At the r²SCAN level, CaRh2B2 (Fddd) shows a density of 6.19 g cm⁻³, a formation energy with respect to competing phases of -39 meV/atom, an E_coh per atom of 5.77 eV per atom and an electronic density of states at the Fermi level N(EF) of 0.16 per eV per atom.